Simulation summary

interstitial H in a non-crystalline In-Ga-Zn mixed oxide (In:Ga:Zn = 5:1:3 by moles of metal), site average; DFT (r2SCAN) (remark: a learned potential made the glass; not checked against measurements; leaves out levels buried in the valence band, so may be too shallow; some of its traps are shallow in r2SCAN, and may ionise in a larger cell); filled Kohn-Sham defect level relative to the conduction band minimum (charge -1, as a hydroxyl beside two trapped electrons): -0.05 eV
missing oxygen atom in a low-density amorphous InGaZnO<sub>4</sub> network of 5.53 g/cm³, site average; hybrid DFT (HSE06) (remark: a learned potential made the glass; probably too shallow; leaves out levels buried in the valence band, so may be too shallow; some of its traps are shallow in r2SCAN, and may ionise in a larger cell); ε<sub>def</sub> − E<sub>CBM</sub> (occupied Kohn-Sham level), q = 0: -1.37 eV
oxygen vacancy (V_O) in amorphous indium gallium zinc oxide with In:Ga:Zn = 5:1:6, site average; DD-PBE0 (remark: a learned potential made the glass; may be too deep; leaves out levels buried in the valence band, so may be too shallow; some of its traps are shallow in r2SCAN, and may ionise in a larger cell); ε<sub>def</sub> − E<sub>CBM</sub> (occupied Kohn-Sham level), q = 0: -1.68 eV
V_O containing one H in amorphous In_1Ga_4Zn_1O_x, 3-Ga environment, 6-site mean; hybrid DFT (HSE06) (remark: a learned potential made the glass; not checked against measurements; leaves out levels buried in the valence band; some of its traps are shallow in r2SCAN, and may ionise in a larger cell); ε<sub>def</sub> − E<sub>CBM</sub> (occupied Kohn-Sham level), q = -1: -1.16 eV
H at an O vacancy site in amorphous In Ga oxide with In and Ga in the atomic ratio 3:1, 4-In environment, 3-site mean; hybrid DFT (HSE06) (remark: a learned potential made the glass; not checked against measurements; leaves out levels buried in the valence band; some of its traps are shallow in r2SCAN, and may ionise in a larger cell); ε<sub>def</sub> − E<sub>CBM</sub> (occupied Kohn-Sham level), q = -1: -0.36 eV
oxygen vacancy (V_O) in amorphous indium gallium zinc oxide with In:Ga:Zn = 3:1:1, site average; hybrid DFT (HSE06) (remark: a learned potential made the glass; probably too shallow; leaves out levels buried in the valence band, so may be too shallow; some of its traps are shallow in r2SCAN, and may ionise in a larger cell); ε<sub>def</sub> − E<sub>CBM</sub> (occupied Kohn-Sham level), q = 0: -0.99 eV
H_i in a-In-Zn-O (In:Zn = 5:1), site average; hybrid DFT (HSE06) (remark: a learned potential made the glass; not checked against measurements; leaves out levels buried in the valence band, so may be too shallow; some of its traps are shallow in r2SCAN, and may ionise in a larger cell); filled Kohn-Sham defect level relative to the conduction band minimum (charge -1, as a hydroxyl beside two trapped electrons): -0.49 eV
an O vacancy in amorphous In-Ga-Zn oxide (In:Ga:Zn = 1:2:1), mean over sites; DD-PBE0 (remark: a learned potential made the glass; may be too deep; leaves out levels buried in the valence band, so may be too shallow); ε<sub>def</sub> − E<sub>CBM</sub> (occupied Kohn-Sham level), q = 0: -2.71 eV